Task: estimate the DFT-PBEsol result for Y10CdAg (space group I4/mmm).
Answer: volume 28.7 Å³ per atom

Q: What does SevenNet-l3i5 (machine-learned potential) give for Co7Ni2Cu (space group P3m1) (at 4 GPa)?
A: The volume is 10.7 Å³ per atom.

Q: What does MACE-MPA-0 (machine-learned potential) give for TaW8 (space group I4/mmm)?
A: The bulk modulus is 360 GPa.

Q: What does SevenNet-l3i5 (machine-learned potential) give for BaAl2Hf2O8 (space group P-3) (on the lattice of BaAl2Ti2O8)?
A: The shear modulus (Hill average) is 21.27 GPa, the Young's modulus (Hill average) is 59.30 GPa, the elastic constant C11 is 129.4 GPa, the elastic constant C12 is 82.38 GPa, the elastic constant C13 is 74.70 GPa and the elastic constant C33 is 118.6 GPa.

Task: estimate the DFT (r2SCAN) result for CaAuZn2Ga (space group I4mm).
Answer: elastic constant C33 106.9 GPa, elastic constant C44 24.14 GPa, Poisson's ratio (Hill average) 0.375, longitudinal speed of sound in a polycrystal 3.640 km/s, transverse speed of sound in a polycrystal 1.630 km/s and elastic Debye temperature 203.7 K

Q: What does hybrid DFT (HSE06) give for Zr2WTi2C5 (space group R-3m)?
A: The calculated band gap is 0.00 eV.

Task: estimate the SCAN result for SbNiF6 (space group R-3) (under 1.5 GPa).
Answer: density of states within about 0.2 eV of the Fermi level 0.214 states/eV per atom, spin polarisation near the Fermi level -85.51 % and largest spin moment on one atom 1.700 μB

Task: estimate the DFT-PBEsol result for Ag9Cu (space group P4/m) (+3% biaxial strain in the (100) plane).
Answer: density of states within about 0.2 eV of the Fermi level 0.267 states/eV per atom, energy relative to the unstrained cell 7.115 meV/atom and mean in-plane stress, positive in tension 2.256 GPa